1. Ta (Im-3m), He in an interstitial site at the mixed dislocation with b = (1/2)⟨111⟩ and a 71° angle between line and Burgers vector, Burgers vector 1/2⟨111⟩, line along ⟨111⟩, glide plane (110), one defect per 8.5 Å of line: PBEsol distance from He to its nearest atom (in the bulk) 1.99 Å, Löwdin charge of He (in the bulk) 0.26 e